DFT results

Crystal  System  Functional  Remark  Result
the reaction Sc(cyclo[CCHCHCHCH])CpCl* → ScCpCl* + cyclo[CCHCHCHCH]* on Sc/Si-terminated ScSi(010) (axes c < a < b)  -  r²SCAN+rVV10//rev-vdW-DF2  the same calculation in rev-vdW-DF2 missed its lab check; the saddle has no imaginary mode on a rigid slab; DFT didn't follow the whole path  activation barrier from the adsorbed reactant 1.41 eV
CH$_3$* → CH$_2$* + H* on CH$_3$-precovered Rh(211) (7.5 CH$_3$/nm²)  lateral cell area: 1.07 nm²  r²SCAN+rVV10//rev-vdW-DF2  the same calculation in rev-vdW-DF2 missed its lab check on clean surfaces' barriers; the layer rearranges into a higher form than its reference, and a lower one may exist; the slab's lower magnetic state isn't used  activation barrier from the adsorbed reactant 0.30 eV; energy of the transition state less that on the clean surface, both relative to the gas 1.03 eV
reaction Cu(cod)* → Cu* + cod* on Al/Cu-terminated η2-CuAl(001) (axes b < c < a)  cod: 1,5-cyclooctadiene  optB88-vdW//rev-vdW-DF2  the same calculation in rev-vdW-DF2 missed its lab check  activation barrier from the adsorbed reactant 0.70 eV
Si$_2$H$_6$(ads) → SiH$_3$SiH$_2$(ads) + H(ads) on Si-terminated CoSi$_2$(111) at a Cp precoverage of 2.7 nm⁻²  lateral cell area: 1.49 nm²  RPBE//rev-vdW-DF2  the barrier may be far too high, as the path may not begin at the reactant's lowest pose; the layer rearranges into a higher form than its reference, and a lower one may exist; the search may have missed a lower arrangement of the layer; DFT didn't follow the whole path; the reactant is unbound in this method, so this means little  activation barrier from the adsorbed reactant 0.68 eV